Simulation summary

r2SCAN+SOC gives CaMnCoP2 (I-4m2) a m_orb(Ca) for M ∥ c of -0.002 Bohr magnetons, a m_orb(Mn) for M ∥ c of 0.008 Bohr magnetons, a m_orb(Co) for M ∥ c of 0.059 Bohr magnetons, a Ca orbital magnetic moment (spin quantization axis along a) of -0.001 Bohr magnetons, a Mn orbital magnetic moment (spin quantization axis along a) of 0.020 Bohr magnetons and a Co orbital magnetic moment (spin quantization axis along a) of 0.049 Bohr magnetons.